{"compound": "C₉H₁₄ClN₃O₃", "space_group": "P2₁", "method": "r2SCAN+rVV10", "average atomic basin volume of carbon from Bader analysis [Å³]": 7.5, "average atomic basin volume of hydrogen from Bader analysis [Å³]": 5.2, "average atomic basin volume of oxygen from Bader analysis [Å³]": 15.3, "average atomic basin volume of nitrogen from Bader analysis [Å³]": 12.8, "average atomic basin volume of chlorine from Bader analysis [Å³]": 35.0}